- SnGeSi$_{4}$ in Imm2: GFN1-xTB (tight binding) lowest ω$_{opt}$(Γ) (< 0 if imaginary) 51.69 cm^-1
- ZnGeN$_{2}$ (zinc germanium dinitride) in P3m1: DFT (PBEsol) lowest ω$_{opt}$(Γ) (< 0 if imaginary) 116.4 cm^-1
- Ga$_{2}$AlP$_{2}$Sb in P3m1: DFT (PBEsol) lowest ω$_{opt}$(Γ) (< 0 if imaginary) 52.97 cm^-1
- wurtzite magnesium telluride, under 3 GPa: DFT (PBE) lowest ω$_{opt}$(Γ) (< 0 if imaginary) 31.90 cm^-1, mean high-frequency relative permittivity 5.528
- L10 TiGa in P4/mmm, (001) in-plane biaxial strain of -1.2%: DFT (PBEsol) lowest ω$_{opt}$(Γ) (< 0 if imaginary) 202.7 cm^-1
- AlGa$_{3}$N$_{4}$ in P3m1, uniaxially strained by -0.75% along [11$\bar{2}$0]: DFT (PBEsol) lowest ω$_{opt}$(Γ) (< 0 if imaginary) 105.6 cm^-1
- MoAg in R-3m: MACE-MPA-0 (machine-learned potential) lowest ω$_{opt}$(Γ) (< 0 if imaginary) 72.32 cm^-1
- MoReC$_{2}$Te$_{2}$ in P2/m: DFT (PBE) lowest ω$_{opt}$(Γ) (< 0 if imaginary) -365.7 cm^-1
- GeSiO$_{4}$ in Cmmm, sheared by +2.25% between the [001] and [100] axes: rigid-ion Morse (force field) lowest ω$_{opt}$(Γ) (< 0 if imaginary) 188.3 cm^-1
- KZn₄PO₃ in #187: MACE-MPA-0 (machine-learned potential) lowest ω$_{opt}$(Γ) (< 0 if imaginary) -38.60 cm^-1
- trigonal tellurium in P3$_{1}$21: DFT (PBEsol) lowest ω$_{opt}$(Γ) (< 0 if imaginary) 80.83 cm^-1
- InGaBi$_{2}$ in P3m1: PET-OMAD-S (machine-learned potential) lowest ω$_{opt}$(Γ) (< 0 if imaginary) 21.86 cm^-1
- NaBiF2Br2 in P4mm, +1% biaxial strain in the (001) plane: SevenNet-l3i5 (machine-learned potential) lowest ω$_{opt}$(Γ) (< 0 if imaginary) -33.31 cm^-1
- TiPd$_{2}$Hg in Fm$\bar{3}$m, using the TiPd$_{2}$Zn cell parameters: PET-OMAD-S (machine-learned potential) lowest ω$_{opt}$(Γ) (< 0 if imaginary) 153.3 cm^-1
- CaF$_{2}$ (calcium difluoride) in Fm$\bar{3}$m, (001) in-plane biaxial strain of +2.4%: DFT (PBEsol) lowest ω$_{opt}$(Γ) (< 0 if imaginary) 225.4 cm^-1, mean high-frequency relative permittivity 2.294 [experiment: unstrained CaF2 (Fm-3m): electronic permittivity = 2.036 (extrapolated from visible refractive index, refractive index dispersion)]
- In$_{2}$GaAs$_{3}$ in Imm2, (001) in-plane biaxial strain of +1%: SevenNet-l3i5 (machine-learned potential) lowest ω$_{opt}$(Γ) (< 0 if imaginary) 57.55 cm^-1
- wurtzite SiGe, (0001) in-plane biaxial strain of +1%: DFT-LDA lowest ω$_{opt}$(Γ) (< 0 if imaginary) 64.47 cm^-1
- SrBiO2I in Cmcm, -1.5% uniaxial strain along [100], other dimensions held: PET-OMAD-S (machine-learned potential) lowest ω$_{opt}$(Γ) (< 0 if imaginary) 45.80 cm^-1
- rock-salt caesium iodide, (001) in-plane biaxial strain of +3%: DFT (PBEsol) lowest ω$_{opt}$(Γ) (< 0 if imaginary) 46.68 cm^-1
- TaAl$_{3}$ (tantalum trialuminide) in Cmmm: DFT (r2SCAN) lowest ω$_{opt}$(Γ) (< 0 if imaginary) 46.89 cm^-1
- ZnSiN$_{2}$ (zinc silicon nitride) in R3m, (0001) in-plane biaxial strain of -1.6%: DFT (PBEsol) lowest ω$_{opt}$(Γ) (< 0 if imaginary) 161.1 cm^-1
- L12 Ni$_{3}$Ga: SevenNet-0 (machine-learned potential) lowest ω$_{opt}$(Γ) (< 0 if imaginary) 146.7 cm^-1
- Al6P5As in P3m1: PET-OMat-S (machine-learned potential) lowest ω$_{opt}$(Γ) (< 0 if imaginary) 55.58 cm^-1
- Cd$_{3}$PSb in Pmm2: PET-MAD-S 1.6 (machine-learned potential) lowest ω$_{opt}$(Γ) (< 0 if imaginary) 28.34 cm^-1
- SnGe$_{2}$SiO$_{8}$ in Cmm2: DFT (PBEsol) lowest ω$_{opt}$(Γ) (< 0 if imaginary) 143.6 cm^-1
- NbW in Cmmm, uniaxially strained by +1.5% along [010]: optB88-vdW lowest ω$_{opt}$(Γ) (< 0 if imaginary) 166.8 cm^-1
- SnMoS$_{4}$ in P$\bar{6}$m2: rev-vdW-DF2 lowest ω$_{opt}$(Γ) (< 0 if imaginary) 28.60 cm^-1
- fluorite-type cobalt disilicide, (001) in-plane biaxial strain of +1%: DFT (PBEsol) lowest ω$_{opt}$(Γ) (< 0 if imaginary) 327.5 cm^-1
- ScCuSTe in Pmm2, -3% strain along [001], no Poisson relaxation: DFT (PBEsol) lowest ω$_{opt}$(Γ) (< 0 if imaginary) 86.34 cm^-1
- Cd3S2Se in P-3m1: PET-OMAD-S (machine-learned potential) lowest ω$_{opt}$(Γ) (< 0 if imaginary) 59.57 cm^-1
- GaNO$_{4}$ in P3$_{1}$21: MACE-MPA-0 (machine-learned potential) lowest ω$_{opt}$(Γ) (< 0 if imaginary) 71.04 cm^-1
- In$_{5}$P$_{3}$As$_{2}$ in R3m: PET-OMat-S (machine-learned potential) lowest ω$_{opt}$(Γ) (< 0 if imaginary) 33.62 cm^-1